Computed values

Formula, Case, Method, Remark, Result
gaseous H2NO⁺, cation of: aminoxyl radical, ωB97M-V//ωB97X-D3(BJ), -, ground state multiplicity M 1
gaseous IrO2I2⁺, "rearranged, cation of: diiododioxoiridium", ωB97M-V//ωB97X-D3(BJ), -, ground state multiplicity M 1
gaseous MoSF3⁻, anion of: trifluorosulfidomolybdenum, ωB97M-V//ωB97X-D3(BJ), -, ground state multiplicity M 3
gaseous PbBr, -, ωB97M-V//PBE0-D3(BJ), spin-orbit coupling is treated only roughly, electronic ground-state spin multiplicity 2